Computed values

Hf3O3N2 (Cmcm, #63) by hybrid DFT (HSE06) → electronic dielectric constant 4.67, refractive index 2.16, birefringence 0.183, below-bandgap Fresnel reflectance 0.135, clamped-ion polarisability 14.7 Å³ per formula unit